Within r2SCAN+rVV10, a surface Ti atom (bonded to 5 N, and to C of the adsorbate; 0.1 Å above the adsorbate-free surface's top heavy atom) beside the adsorbed product of the step GaEt3 → GaEt2* + Et* on clean TiN(100) surface (at a coverage of 0.86/nm²) (remark: the product may have lower forms) is found to have a shortest bond length Ti-N of 2.10 Å, a longest bond length Ti-N of 2.25 Å and a bond length Ti-C (to the adsorbate) of 2.20 Å.